An O atom (bonded to 2 Ga and 1 Zn; 3.58 Å from the defect) at interstitial H (charge +1; as a hydroxyl; nearest metals Zn at 2.3 Å, Zn at 2.4 Å, Ga at 2.6 Å, Zn at 2.7 Å and Zn at 3.1 Å) in amorphous Ga-Zn oxide (Ga:Zn = 1:2) was studied in LAK on r²SCAN geometries (remark: such values missed their lab check; a learned potential made the glass; includes a lasting rearrangement of the glass), where its ¹⁷O NMR quadrupolar coupling parameter C_Q equals 3.58 MHz.